First-principles data

At the r2SCAN+rVV10 + transition-state theory with a kT/h prefactor level, a Ga DB backed by three N atoms near the GaN(0001)/Al2SiO5 interface (0.9 Å into the GaN from interface 1, the Ga face, (0001), of GaN against Al2SiO5, total charge 0, reaction: Ga• + H2 → Ga-H + H) (remark: one path at one site in one model; the released atom ends up bonded, not free; not checked against measurements) shows a base-10 logarithm of the zero-point-corrected forward rate in s⁻¹ at 125 °C of 7.4 and a base-10 logarithm of the zero-point-corrected forward rate in s⁻¹ at 400 °C of 9.9. At the rev-vdW-DF2 level, cyclo[CCCCHCHCH]* on Ir(211) shows a shortest interfacial C–Ir bond, adsorbate C to surface Ir of 1.99 Å, a r_max(C–C), adsorbate-internal bonds of 1.45 Å and a C–H bond length in the adsorbate of 1.09 Å. According to PBEsol, the band of the C-H stretch of CH2 bonded to C and N (the higher in wavenumber of 2 such; 2 modes per cell) at the reacting site after the step Hf(NEtMe)4 → Hf(NEtMe)3* + NEtMe* on adsorbate-free Si(100) with tilted dimers in a p(2×2) arrangement (supercell cross-section 1.2 nm²) (remark: the product may have lower forms) has an average bond length for the stretching mode of 1.108 Å. According to rev-vdW-DF2//r2SCAN+rVV10, the reaction O-H* + CoCp2 → O-Co(C5H5)* + CpH (first ligand exchange) on hydroxylated α-Al2O3(0001), with 15.3 bridging OH per nm² (1.37 nm² cell) (remark: r2SCAN+rVV10 missed its lab check on barriers; a higher saddle may lie on the way; a lower path may exist; a spin crossing wasn't calculated; includes a rearrangement after desorption; its electronic state is in doubt; the path was followed in a higher electronic state) has a maximum uphill energy along the full pathway through desorption, from any state to any later one of 2.67 eV. According to r2SCAN+rVV10, the ligand transfer F* + HCl → Cl* + HF, which hands Cl to a top La atom (originally bonded to 9 F) on LaF3(0001) (1.33 nm^2 surface supercell) has a zero-point vibrational energy correction to the barrier from the adsorbed state of 0.01 eV, a zero-point contribution to the energy of the transition state above the separated reactants of 0.06 eV, a zero-point correction to the adsorption energy before reaction of 0.05 eV and a ΔZPE of reaction (separated reactants → separated products) of 0.05 eV. At the RPBE//rev-vdW-DF2 level, Al(CH3) adsorbed on Mo(111) (remark: the same calculation in rev-vdW-DF2 missed its lab check) shows an E_form (ref. Al(s), CH4(g), H2(g)) of -0.68 eV. At the r2SCAN+rVV10 level, the reaction C2H4(g) → C2H4* (addition to dangling bonds; one C atom bonds to each site) at the two atoms of one dimer (bare Ge and bare Ge) on clean Ge(001)-2×1 (2.56 nm² cell) shows a zero-point correction to Ea from the adsorbed state of -0.02 eV, a zero-point vibrational contribution to the energy of the activated complex, relative to the separated reactants of 0.05 eV, a zero-point energy correction to the adsorption energy before reaction of 0.06 eV and a ZPE correction to the reaction energy, separated reactants → product of 0.09 eV. At the transition-state theory on rev-vdW-DF2//r2SCAN+rVV10 level, the reaction HfCp2Cl2 → C10H9Cl2Hf* + H* (by C-H scission; HfCp2Cl2 = dichlorobis(cyclopentadienyl)hafnium) at a full inhibitor layer of acetic acid (bound by AcOH → C2H3O2* + ½ H2; 7.4 per nm²) on W(110) (clean surface) (at a gas pressure of 10 Pa, in a 1.48 nm² simulation cell) (remark: not checked against measurements; from a constrained structure, not a true saddle; the final products' energy is unknown; the inhibitors move aside, over an unknown barrier; with estimated vibrations) shows a log10 of the net rate per site in s⁻¹ at 150 °C, ignoring competing reactions of -71.7, a log10 of the net rate per site in s⁻¹ at 250 °C, ignoring competing reactions of -58.3 and a log10 of the net rate per site in s⁻¹ at 350 °C, ignoring competing reactions of -49.2.